First-principles data

formula & symmetry & theory & intrinsic resistivity at 300 K [μΩ·cm] & observed \\
\hline
Be$_{2}$ZnP$_{2}$ & P$\bar{3}$m1 & PBEsol & 35 & - \\
KHf3P4 & R-3m & PBEsol & 71 & - \\
LiOs$_{2}$Be$_{7}$Si$_{2}$ & P3m1 & r2SCAN & 47 & - \\
ScAu$_{2}$ & I4/mmm & PBEsol & 10 & - \\
NaLi$_{2}$PdAu$_{2}$ & P4/mmm & r2SCAN & 6 & - \\
Sc$_{3}$PbC & Pm$\bar{3}$m & r2SCAN & 26 & - \\
LaPdH3 & Pm-3m & r2SCAN & 58 & - \\
YbCd2 & P6/mmm & r2SCAN & 22 & - \\
LiZr$_{2}$GaAl$_{4}$ & P4/mmm & PBEsol & 9 & - \\
LuMgNiIn$_{4}$ & P4/mmm & r2SCAN & 11 & - \\
Sn4P3 & R-3m & r2SCAN & 23 & - \\
ZrBe$_{5}$ & P6/mmm & PBEsol & 32 & - \\
LiCa$_{2}$Pd$_{3}$ & R$\bar{3}$m & PBEsol & 11 & - \\
SrZn$_{2}$Al$_{2}$ & I4/mmm & r2SCAN & 10 & - \\
YbCuGe & P6$_{3}$/mmc & r2SCAN & 31 & - \\
LuPd$_{3}$ & Pm$\bar{3}$m & PBEsol & 10 & - \\
LiPd$_{5}$Se & P4/mmm & PBEsol & 16 & - \\
hexagonal Ni$_{3}$N & - & PBEsol & 26 & Ni3N (hexagonal, P6322): resistivity = 75 μΩ cm \\
Ba$_{2}$PtIrN$_{2}$ & Pmmm & PBEsol & 5 & - \\
ScTaC$_{2}$ & I4$_{1}$/amd & r2SCAN & 23 & - \\
TiWMoC$_{3}$ & R3m & PBEsol & 32 & - \\
CaYCdTl & F$\bar{4}$3m & r2SCAN & 18 & - \\
PdGa & P2$_{1}$3 & r2SCAN & 14 & - \\
LuIn3 & Pm-3m & PBEsol & 12 & resistivity = 13.6 μΩ cm (AuCu3 type, single crystal, 300 K, four-probe dc) \\
PtGa & P2$_{1}$3 & PBEsol & 28 & - \\
Mg$_{2}$Hg & P$\bar{6}$2m & PBEsol & 10 & - \\
Sr$_{2}$MgPt$_{2}$ & Immm & PBEsol & 12 & - \\
ThIr$_{3}$ & Pm$\bar{3}$m & r2SCAN & 9 & - \\
Ta4NiGe & I422 & PBEsol & 88 & - \\
Mo$_{3}$SiP$_{2}$ & P$\bar{6}$2m & r2SCAN & 20 & - \\
TaSiTe & P4/nmm & r2SCAN & 31 & - \\
Ba$_{3}$Al$_{2}$Ge$_{2}$ & Immm & r2SCAN & 101 & - \\